{"formula": "N1 Nb1", "sg": "Fm-3m", "case": "in tension along [211], other stresses relaxed", "xc": "r²SCAN", "remark": "in r2SCAN the structure is unstable, or nearly so, even before it's strained", "Nb-N bond length (most elongated bond of this type) under a tensile strain of 26.2% [Å]": 2.556, "Nb-N bond length (most elongated bond of this type) under a tensile strain of 27.5% [Å]": 2.593}